DFT results

| Formula | Symmetry | Method | Volume [Å³ per atom] |
|---|---|---|---|
| NaNi3O4 | P-1 | r²SCAN | 9.2 |